Simulation summary

| crystal | space group | system | functional | remark | result |
|---|---|---|---|---|---|
| a-InGaZnO4 with 6.9 surface OH sites per nm² | - | band of the Ga-O stretch of OH bonded to Ga (the lower in wavenumber of 2 such; one mode per cell) at the reacting site before the step O-H* + O-AlMe2* → (O)2AlMe* + CH4 (earlier: AlMe3 monomer binds at O-H and loses Me as CH4), slab model with a cell area of 1.2 nm² | rev-vdW-DF2 | one small patch, and a learned potential made the glass | ⟨d⟩ of the stretching bonds 1.841 Å |
| reaction O2* → 2 O* on Ru(10-15) precovered with 2.2 tmm per nm² | - | 1.35 nm² cell, tmm: trimethylenemethane | r²SCAN+rVV10//rev-vdW-DF2 | the same calculation in rev-vdW-DF2 missed its lab check on clean surfaces' barriers; counts from the reactant's rearranged layer; the search may have missed a lower arrangement of the layer; no saddle was found on the path; the clean surface's value is doubtful | E_max(covered) − E_max(clean) along the proposed path, each referenced to the gas -0.17 eV |
| amorphous HfO2 surface with 6.7 OH per square nanometre | - | recoil ejection of Hf(OH) from the surface, Hf(OH) given 21.96 eV along the outward surface normal as one unit, bound by 5 Hf-O bonds, Hf 3.64 Å beneath the top atom, 1.19 nm² cell, T = 0 K, one MD run, leaving fragment counted as the kicked atoms and any ligands that stayed on them, without those that detached | r²SCAN molecular dynamics | may be off, as the trajectory didn't conserve energy well; a learned potential made the glass | rise of the departing fragment at 11.8 fs 0.54 Å; rise of the departing fragment at 23.8 fs 1.05 Å; rise of the departing fragment at 35.8 fs 1.52 Å; rise of the departing fragment at 50.8 fs 2.03 Å; rise of the departing fragment at 65.8 fs 2.50 Å; rise of the departing fragment at 83.31 fs 3.02 Å |
| near-interface oxygen vacancy in the a-Al2O3/ZnO(11-20) stack | - | 1.7 Å from interface 1 in a-Al2O3, coordinated by 3 Al | HSE06 | one site in one model; one charge is only metastable; a nearby site is lower; a lower state of another sort isn't counted; a lower structure may be missing; this method missed its lab check | defect level (+2/0) above EV of a-Al2O3 3.05 eV; depth of the (+2/0) defect level below the conduction band edge of amorphous Al2O3 2.39 eV |
| Ti_3 on hydroxylated α-Al2O3(0001) (15.3 bridging OH nm⁻²) | - | lowest-energy configuration found, surface reaction allowed | r²SCAN+rVV10 | this method missed its lab check; it reacts with the surface, and a lower structure may well be missing | excess energy per atom relative to the bulk metal -0.39 eV |
| α-cristobalite SiO2(101) with 4.9 single silanols per nm² | - | band of the symmetric C-H stretch of CH3 bonded to N (6 modes per cell) at the reacting site before the step O-Mo(NMe2)3* → O-MoH(NMe2)2* + MeN=CH2 (earlier: Mo(NMe2)4 binds at O-H and loses NMe2 as HNMe2), 1.6 nm² cell | r²SCAN+rVV10 | such values missed their lab check in r2SCAN+rVV10 | intensity-weighted ⟨ν̃_harm⟩ 2958 cm-1; Morse estimate of the anharmonic vibrational wave number 2822 cm-1; harmonic frequency with H replaced by D 2124 cm-1 |
| ScF3(100) at its fivefold site | - | ligand transfer F* + AlCl(CH3)2 → CH3* + AlFCl(CH3), which hands CH3 to a top Sc atom (originally bonded to 5 F; already with 2 CH3 in place of as many F), in-plane supercell area: 1.62 nm2 | rev-vdW-DF2//r²SCAN+rVV10 | r2SCAN+rVV10 missed its lab check on barriers; a lower path may exist; other bonds change too | ETS − E_products(ads) 0.08 eV |
| a-InGaZnO (In:Ga:Zn = 2:1:3) | - | O atom (bonded to 2 In and 2 Zn; 2.57 Å from the defect) at an O vacancy holding one H (charge +1; as H on metal; the missing O was bonded to 3 In and 1 Zn; nearest metals In at 2.0 Å, Zn at 2.3 Å, In at 2.4 Å, In at 2.5 Å and Zn at 2.8 Å) | r2SCAN | not checked against measurements; a learned potential made the glass; without the cell's charged background, about 0.2 eV higher per unit of positive charge; with the core hole its sign may differ | ΔEB(O 1s, initial state) with respect to the pristine-film O average 0.29 eV; O 1s binding energy shift without final-state effects, relative to the same atom in the absence of the defect 0.28 eV |
| O2 adsorbed on the Rh (100) facet | - | - | detailed balance with unit sticking on r²SCAN+rVV10//rev-vdW-DF2 | the same calculation in rev-vdW-DF2 missed its lab check on binding energies | log₁₀ of the desorption rate coefficient in s⁻¹ at 200 °C -3.3; log₁₀ of the desorption rate coefficient in s⁻¹ at 300 °C 0.1; log₁₀ of the desorption rate coefficient in s⁻¹ at 400 °C 2.4 |
| H3O⁺-mediated In–P bond hydrolysis in InCl2(H2O)–PH2 (InP cluster model) in aqueous solution | - | with 3 extra water molecules treated explicitly, 1 mol L⁻¹ etchant, via hydrolysis | ωB97M-V/C-PCM//B3LYP-D4 | this method missed its lab check; the change with temperature is unreliable; the metal has fewer neighbors than in many solids, so may react far more easily than its film; the metal may hold too few waters; ωB97M-V's barriers on metals are below measured ones | common logarithm of the transition-state theory (TST) rate per bond per second in 1 molar etchant at 80 °C 2.4; common logarithm of the transition-state theory (TST) rate per bond per second in 1 molar etchant at 160 °C 2.5 |
| MgZnO2 (Pmc21) with H on 6.25% of the O sites (2.6×10²¹ cm⁻³) | - | ordered alloy, periodic array of neutral dopants, site beside 2 Mg and 2 Zn, at the undoped r2SCAN lattice, site symmetry m, no spin-orbit coupling | LAK on r²SCAN geometries | the same calculation in HSE06 missed its lab check; another form is close in energy, and other methods may prefer it; the Fermi level is uncertain | Fermi level relative to the valence band maximum 4.428 eV; upward shift of the absorption onset energy 1.599 eV |
| HfZrO4 | Pc | Ga on Hf's site next to N on O's site, polar orthorhombic phase, Hf and Zr in alternate (001) planes, charge +1, spin 1/2, on the O site with 2 Hf and 1 Zr at a mean 2.11 Å, about C1 symmetry, nucleus: Zr with 7 O at 2.04 to 2.31 Å, 3.08 Å from the atom with the most spin | DD-PBE0 on HSE06 geometries | - | ⁹¹Zr quadrupole coupling constant CQ -42.6 MHz; net spin within the atom's Voronoi cell 0.010 electrons |